Computed values

DFT-PBEsol run on ZrTaC2 (P4/mmm) finished: electrical resistivity at 300 K = 17 micro-ohm cm